DFT results

compound & symmetry & method & remark & formation energy [eV per atom] \\
\hline
Ag3Cs2KO6 & C2/m, no. 12 & BLYP+D3 & doubtful: it includes the strain energy of another functional's geometry & -0.83 \\